Simulation summary

Formula; Case; Theory; Remark; Core-level Si 2p binding-energy shift (relative to the mean line inside the Si without the defect) [eV]
SiO₂/Si(001) stack compressed biaxially by 1.5%; "Si atom (bonded to 4 Si at 2.33 to 2.34 Å; 2.6 Å from the defect's centre; 8.9 Å into the Si from the interface) at interstitial H (charge -1; 9.0 Å into the Si from the interface) in a stack"; HSE06 ΔSCF; "atoms' shifts narrowly missed their lab check; one small model of the interface; the frozen core made Si's shifts 12% too large in test molecules"; -0.58